HSE06 run on ordered Ga₀.₅Al₀.₅Se₀.₅S₀.₅ (space group R3m, no. 160) finished: theoretical minimum direct energy gap = 2.97 eV, theoretical electronic band gap E_g with SOC included = 2.21 eV
r2SCAN+rVV10 run on CrVO4-type thallium(III) phosphate finished: formation enthalpy = -1.81 eV per atom
r2SCAN+rVV10 run on ordered Cs₁.₅K₁.₅Ba₂TaO₆(010) surface (space group Cm, no. 8) (remark: a learned potential puts a cut that couldn't be used 0.27 J/m² lower) finished: electron affinity E_ea calculated with a semilocal XC functional = -0.64 eV, semilocal ionization energy = 2.37 eV
r2SCAN+rVV10 run on Bi₂SnMg (space group I4̄2d, no. 122) finished: B_0 = 36 GPa
r2SCAN+U run on Y5W4Mo2O26 (space group P-1) (remark: the magnetic order is undecided) finished: magnetic moment = 0.03 μ_B/atom
r²SCAN run on half-Heusler ScAuSn (space group F-43m), (100) surface finished: E_vac − E_F = 3.87 eV
r²SCAN run on SrPd3S4 (space group Pm-3n), neutral S vacancy, S-rich finished: ΔE_f = 2.52 eV
r²SCAN run on IrPrGe (space group P4/nmm, no. 129) (remark: with spin-orbit coupling) finished: E_compound − E_competing phases = 42 meV atom⁻¹